DFT results

Crystal  Symmetry  Method  Remark  CBM effective mass [mₑ]
HfS$_{2}$Se$_{2}$Te  P$\bar{1}$, triclinic  DFT (LDA)  doubtful  0.13
CdCs$_{2}$H$_{4}$  I4/mmm, tetragonal  WC  -  0.33
BiLiRuZr  F$\bar{4}$3m, cubic  SCAN+rVV10  -  0.31
HgBe4Se2Te3  R3m  mBEEF  doubtful  0.48